First-principles data

Within r2SCAN+rVV10, TaNi3 (Pmmn) is found to have a heat of formation of -0.34 eV atom⁻¹.

Within DFT (LDA), D022 Pd3Nb is found to have a heat of formation of -0.49 eV atom⁻¹.

Within r2SCAN+rVV10, Sm10Sb3Te3 (P-62m) is found to have a heat of formation of -1.21 eV atom⁻¹.

Within HSE06+D3, Ag2In2Te3S (C2) is found to have a heat of formation of -0.34 eV atom⁻¹.

Within DFT-r2SCAN, Zr8Cr8CoAg7S32 (Fmm2) is found to have a heat of formation of -1.19 eV atom⁻¹.

indium gallium zinc oxide (P21/m) was studied in DFT-HSE06, where its heat of formation equals -1.73 eV atom⁻¹.

InPd5Se2 (I4/mmm) was studied in DFT-r2SCAN, where its heat of formation equals -0.42 eV atom⁻¹.

CuTb2KS4 (Cmcm) was studied in DFT-r2SCAN, where its heat of formation equals -1.94 eV atom⁻¹.

Within r2SCAN+rVV10, Ga4CdAs4S (R3m) is found to have a heat of formation of -0.50 eV atom⁻¹.

CuSrSeF (P4/nmm) was studied in DFT-r2SCAN, where its heat of formation equals -2.26 eV atom⁻¹.

Cu3TlTe3 (R-3) was studied in DFT-r2SCAN, where its heat of formation equals -0.14 eV atom⁻¹.

Within r2SCAN+rVV10, ScAsTe (P4/nmm) is found to have a heat of formation of -1.12 eV atom⁻¹.

Within r2SCAN+rVV10, Zr2SiAsTe2 (P-4m2) is found to have a heat of formation of -0.98 eV atom⁻¹.

Within r2SCAN+rVV10, Ti3N2 (Immm) is found to have a heat of formation of -1.73 eV atom⁻¹.

Within DFT-r2SCAN, Al3GaN4 (Pm) is found to have a heat of formation of -1.38 eV atom⁻¹.

orthorhombic yttrium manganite (Pnma) was studied in r2SCAN+U, where its heat of formation equals -3.04 eV atom⁻¹.

Within DFT-r2SCAN, Sn2Ca3O7 (Cmc21) is found to have a heat of formation of -2.61 eV atom⁻¹.

Within DFT-r2SCAN, Zr2Ti3Sn5O15 (Pmm2) is found to have a heat of formation of -2.51 eV atom⁻¹.

HeY2O3 (Ia-3) (spin polarisation off) was studied in DFT-r2SCAN, where its heat of formation equals -3.12 eV atom⁻¹.

SnAl4O7 (Pmn21) was studied in r2SCAN+rVV10, where its heat of formation equals -2.91 eV atom⁻¹.

AlCr4 (I4/m) was studied in DFT-r2SCAN, where its heat of formation equals -0.11 eV atom⁻¹.

AuNaGe (Imm2) was studied in DFT-r2SCAN, where its heat of formation equals -0.33 eV atom⁻¹.

Within r2SCAN+U, V2MnBaNa2O8 (P-3) is found to have a heat of formation of -2.57 eV atom⁻¹.

Within DFT-r2SCAN, Ag4Cu4Sr3 (Immm) is found to have a heat of formation of -0.09 eV atom⁻¹.